Relaxed structures from a DFT study of Na on Mg's site next to a vacancy of Mg in MgO (Fm-3m)

They can include metastable forms, forms that only their symmetry keeps from distorting, and reference structures, such as a clean host or a free molecule. Many lattices were held, and may come from another functional. Learned potentials proposed many of the starting structures, and made any amorphous part.

A supercell with the defect (78 Mg, 1 Na and 80 O atoms, net moment 3 μB), relaxed in HSE06:
159
Lattice="4.2038 8.4076 -8.4076 8.4076 8.4076 4.2038 8.4076 -8.4076 4.2038" pbc="T T T"
Mg 4.205 6.309 -6.304
O 6.307 6.306 -6.302
Mg 8.42 6.308 -6.286
Mg 6.317 8.399 -6.295
O 8.408 8.415 -6.3
Mg 8.412 10.513 -6.295
O 8.41 2.104 -4.203
Mg 10.52 2.124 -4.193
O 12.617 2.133 -4.168
Mg 4.203 4.226 -4.193
O 6.297 4.201 -4.211
Mg 8.411 4.214 -4.203
O 10.505 4.213 -4.209
O 4.206 6.303 -4.203
Mg 6.306 6.309 -4.201
O 8.402 6.306 -4.205
Mg 10.573 6.304 -4.154
O 6.313 8.398 -4.205
Mg 8.407 8.402 -4.201
O 10.52 8.4 -4.193
O 8.424 10.498 -4.2
Mg 10.516 10.491 -4.202
O 12.613 10.486 -4.176
O 10.522 12.605 -4.197
O 12.613 4.14 -2.262
O 8.405 0.003 -2.108
Mg 10.502 -0.008 -2.098
O 12.615 -0.034 -2.114
Mg 12.613 1.981 -2.057
O 2.107 2.101 -2.103
Mg 4.199 2.115 -2.09
O 6.289 2.094 -2.109
Mg 8.405 2.107 -2.1
O 10.526 2.114 -2.101
O 14.7 2.112 -2.098
O 4.205 4.199 -2.107
Mg 6.299 4.202 -2.104
O 8.377 4.197 -2.116
Mg 10.476 4.245 -2.093
Mg 14.749 4.244 -2.093
O 6.294 6.305 -2.102
Mg 8.372 6.305 -2.104
O 10.416 6.305 -2.08
O 14.807 6.305 -2.081
O 8.391 8.416 -2.1
Mg 10.469 8.356 -2.099
O 12.61 8.425 -2.105
Mg 14.753 8.357 -2.099
Mg 8.399 10.509 -2.109
O 10.541 10.491 -2.1
O 14.683 10.492 -2.097
Mg 16.823 10.503 -2.096
Mg 12.612 10.645 -2.112
Mg 10.5 12.627 -2.102
O 12.61 12.641 -2.102
Mg 14.723 12.627 -2.099
O 16.808 12.602 -2.095
Mg 6.308 -2.107 0.01
O 8.402 -2.102 -0.018
Mg 10.509 -2.099 -0.003
O 2.102 0.004 0.001
Mg 4.201 0.006 0.02
O 6.296 -0.004 -0.01
Mg 8.408 0.008 -0.009
O 10.499 -0.009 -0.009
Mg 12.611 -0.025 0.02
O 12.61 1.99 -0.008
Mg 2.098 2.121 0.011
O 4.201 2.096 -0.002
Mg 6.304 2.097 0
O 8.395 2.095 -0.01
Mg 10.523 2.122 -0.002
Mg 14.698 2.122 0
Mg 4.204 4.215 0.002
O 6.302 4.2 -0.003
Mg 8.386 4.201 -0.002
O 10.403 4.217 -0.013
Na 12.611 4.215 -0.014
O 14.82 4.216 -0.013
Mg 16.838 4.199 0.001
Mg 6.3 6.312 0.001
O 8.377 6.322 0.012
Mg 10.47 6.295 -0.036
Mg 14.751 6.294 -0.038
O 16.848 6.32 0.012
Mg 18.925 6.311 0.002
O 12.61 6.463 0.038
Mg 8.395 8.413 -0.001
O 10.508 8.417 -0.006
O 14.712 8.416 -0.008
Mg 16.829 8.413 0.002
O 18.931 8.42 0.005
Mg 12.61 8.478 0.021
Mg 10.497 10.513 -0.005
O 12.609 10.513 -0.024
Mg 14.725 10.512 -0.002
O 10.515 12.608 -0.008
Mg 6.304 -4.194 2.101
O 8.414 -4.215 2.073
Mg 10.515 -4.191 2.098
O 6.297 -2.1 2.087
Mg 8.411 -2.093 2.062
O 10.52 -2.102 2.081
Mg 12.601 -2.098 2.117
Mg 6.307 -0.009 2.103
O 8.407 0.015 2.076
Mg 10.513 -0.005 2.095
O 12.608 -0.007 2.116
Mg 14.702 0.008 2.1
O 6.312 2.094 2.104
Mg 8.411 2.098 2.091
O 10.506 2.101 2.103
Mg 12.607 2.118 2.085
O 14.707 2.108 2.1
O 4.234 4.194 2.093
Mg 6.312 4.196 2.102
O 8.4 4.198 2.114
Mg 10.523 4.2 2.081
Mg 14.694 4.202 2.079
O 16.829 4.2 2.109
O 6.315 6.309 2.108
Mg 8.405 6.303 2.096
O 10.526 6.307 2.092
O 14.689 6.305 2.086
Mg 16.815 6.303 2.096
O 18.92 6.306 2.101
O 8.413 8.419 2.11
Mg 10.505 8.404 2.098
O 12.607 8.379 2.087
Mg 14.715 8.4 2.094
O 12.606 4.214 2.214
Mg 12.607 6.261 2.23
Mg 8.411 -4.122 4.128
O 8.411 -2.09 4.061
O 10.52 -4.197 4.197
O 12.618 -2.101 4.207
Mg 8.41 -0.061 4.158
O 10.501 -0.005 4.215
Mg 12.61 -0.004 4.203
O 14.712 0.008 4.208
Mg 10.509 2.09 4.204
O 12.605 2.089 4.223
Mg 14.707 2.107 4.201
O 16.816 2.1 4.196
Mg 8.411 4.216 4.188
O 10.493 4.201 4.221
Mg 12.607 4.184 4.231
O 14.718 4.205 4.211
Mg 16.81 4.2 4.193
O 8.413 6.308 4.196
Mg 10.503 6.302 4.219
O 12.604 6.317 4.241
Mg 8.411 8.4 4.201
Mg 10.451 -2.102 4.252
Mg 12.647 -2.104 6.306
O 12.629 0.008 6.313
Mg 14.719 0.01 6.308
O 14.723 2.108 6.313
Mg 16.817 2.111 6.298
